Computed values

Task: estimate the r²SCAN result for rhombohedral cobalt scandium oxide (CoScO3) (space group R3c).
Answer: mean atomic volume 9.8 Å³/atom

Q: What does r2SCAN+rVV10 give for MgHfN2 (space group I41/amd)?
A: The m*_DOS,e is 0.37 m₀, the electron effective mass in the lightest direction is 0.20 m₀, the electron effective mass in the heaviest direction is 1.36 m₀, the vertical energy gap from the conduction band edge to the next band up is 2.43 eV, the m*_DOS,h is 1.35 m₀ and the mh* along the lightest direction is 0.59 m₀.

Task: estimate the r²SCAN result for NaCuF4 (space group I4/mcm).
Answer: magnetization M 0.00 μB per atom

Task: estimate the r2SCAN, of the electrons alone result for HfNCl (space group Pmmn).
Answer: Δn 0.491 and refractive index (RI) 2.158

Task: estimate the HSE06 result for tetragonal Mg6GeN2Se (space group P4/mmm).
Answer: formation enthalpy -0.75 eV per atom

Task: estimate the r²SCAN result for Ca6NiO8 (space group Fm-3m).
Answer: mean atomic volume 13.7 Å³/atom

Q: What does r²SCAN give for orthorhombic intermetallic La2Ni3 (space group Cmce)?
A: The formation enthalpy is -0.27 eV per atom.

Task: estimate the r2SCAN, from the Fermi surface result for RbIr4P3 (space group P4/mmm).
Answer: mean plasma frequency 3.98 eV